Computed values

Formula; Space group; Functional; Result
Cs8Au3Br4; No. 12; r2SCAN+rVV10; "electron effective mass along the b axis 0.40 m₀; effective mass of electrons along the crystallographic a axis 1.8 m₀"
NiSnOS; No. 2; r²SCAN; "electron effective mass at 10° from [1−10] 0.71 m₀; electron effective mass at 12° from [110] 0.91 m₀; electron mass 15° off the ab-plane normal 3.9 m₀"
KNiCoF6; No. 5; r2SCAN+U; effective mass of electrons along the crystallographic a axis 39 m₀